Task: estimate the r2SCAN result for Pa2SnO6 (P-1).
Answer: E_f -3.2 eV atom⁻¹

Q: What does HSEsol give for Bi10Ge4O23 (P1)?
A: The E_f is -1.4 eV atom⁻¹.

Task: estimate the r2SCAN result for eta2-CuAl (C2/m).
Answer: E_f -0.2 eV atom⁻¹
Experimentally, it has a formation enthalpy of -39.9 kJ/mol, or -0.207 eV/atom (η2).

Q: What does r2SCAN give for Hf4C2O (C2/m)?
A: The E_f is -1.4 eV atom⁻¹.

Q: What does r2SCAN give for MgZnO2 (Fd-3m)?
A: The E_f is -2.3 eV atom⁻¹.

Task: estimate the r2SCAN result for Ba2Y2(CN2)5 (C2/m).
Answer: E_f -0.9 eV atom⁻¹

Q: What does r2SCAN+U+rVV10 give for Sr3CuO2(O2)2 (P21/c)?
A: The E_f is -2.1 eV atom⁻¹.

Task: estimate the r2SCAN+rVV10 result for CsNi4Ge3 (P4/mmm).
Answer: E_f -0.1 eV atom⁻¹

Q: What does r2SCAN give for Cu4Ti3O8 (R-3m)?
A: The E_f is -2.1 eV atom⁻¹.

Task: estimate the r2SCAN+rVV10 result for V14Mo14O76Te (R3).
Answer: E_f -2.2 eV atom⁻¹

Task: estimate the r2SCAN result for Ni7Cu6AlGe2 (Pmmm).
Answer: E_f -0.2 eV atom⁻¹

Q: What does r2SCAN give for ordered InAs0.8P0.2 (P21)?
A: The E_f is -0.4 eV atom⁻¹.